DFT (r2SCAN) predicts that PtAuF6 (C2/c, monoclinic) has an other spins edge below the valence band top of 0.22 eV and an other spins edge above the conduction band bottom of 1.78 eV.

r2SCAN+rVV10 predicts that C4H14CuK2N6O8 (P21/c) has an other spins edge below the valence band top of 0.82 eV and an other spins edge above the conduction band bottom of 1.64 eV.